Simulation summary

Q: What does r2SCAN+rVV10 with HSE06 band edges give for I on Se's site in MgZnSe2 (space group P-4m2) (an ordered alloy, in the growth that favours it most, with chemical potentials relative to the elements of -1.19 eV for I and -1.66 eV for Se) (remark: not converged with the cell's size; not checked against measurements)?
A: The formation energy (charge +1, Fermi level at VBM) is -1.22 eV, the formation energy (charge -1, Fermi level at VBM) is 4.97 eV and the defect formation energy E^f for a mid-gap Fermi level is 0.25 eV.

Task: estimate the r2SCAN+rVV10 with HSE06 band edges result for Sr_Al in GaAlSb2 (space group P-4m2) (an ordered alloy, in the growth that favours it most, with chemical potentials relative to the elements of -2.3 eV for Sr and -0.42 eV for Al) (remark: not converged with the cell's size; not checked against measurements).
Answer: formation energy (charge 0, Fermi level at VBM) 3.04 eV, formation energy (charge -1, Fermi level at VBM) 3.15 eV and defect formation energy E^f for a mid-gap Fermi level 2.60 eV

Q: What does r2SCAN+rVV10 with HSE06 band edges give for W_i in orthorhombic Sb2Se3 (space group Pnma) (in the growth that favours it most, with chemical potentials relative to the elements of -0.88 eV for W) (remark: a lower state may be missing; the guest may have taken a host atom's site; not checked against measurements)?
A: The formation energy (charge +2, Fermi level at VBM) is 1.34 eV.

Q: What does r2SCAN with HSE06 band edges give for Hf_Al in rhombohedral LaAlO3 (space group R-3c) (in the growth that favours it most, with chemical potentials relative to the elements of -0.7 eV for Hf and -0.43 eV for Al) (remark: not checked against measurements)?
A: The formation energy (charge +1, Fermi level at VBM) is -3.02 eV and the defect formation energy E^f for a mid-gap Fermi level is -0.36 eV.

Q: What does r2SCAN with HSE06 band edges give for Y_Al in luzonite Ga3AlAs4 (space group P-43m) (an ordered alloy, in the growth that favours it most, with chemical potentials relative to the elements of -2.73 eV for Y and -0.34 eV for Al) (remark: not checked against measurements)?
A: The formation energy (charge 0, Fermi level at VBM) is 2.36 eV and the defect formation energy E^f for a mid-gap Fermi level is 2.36 eV.

Task: estimate the r2SCAN+rVV10 with HSE06 band edges result for Fe_Cd in Mg3CdTe4 (space group P-43m) (an ordered alloy, in the growth that favours it most, with chemical potentials relative to the elements of -0.1 eV for Fe and -0.93 eV for Cd) (remark: not checked against measurements).
Answer: formation energy (charge +1, Fermi level at VBM) -0.21 eV, formation energy (charge 0, Fermi level at VBM) 0.56 eV, formation energy (charge -1, Fermi level at VBM) 2.97 eV and defect formation energy E^f for a mid-gap Fermi level 0.56 eV

Task: estimate the r2SCAN with HSE06 band edges result for Pt_Ge in argutite (GeO2) (in the growth that favours it most, with chemical potentials relative to the elements of 0 eV for Pt and -3.25 eV for Ge) (remark: not checked against measurements).
Answer: formation energy (charge +1, Fermi level at VBM) -0.42 eV, formation energy (charge 0, Fermi level at VBM) 0.55 eV and defect formation energy E^f for a mid-gap Fermi level 0.55 eV

Task: estimate the r2SCAN with HSE06 band edges result for Se on O's site in MgAl2O4 spinel (space group Fd-3m) (in the growth that favours it most, with chemical potentials relative to the elements of -0.04 eV for Se and -3.33 eV for O) (remark: an unsure finite-size correction; not checked against measurements).
Answer: formation energy (charge +4, Fermi level at VBM) -2.64 eV and formation energy (charge +3, Fermi level at VBM) -1.46 eV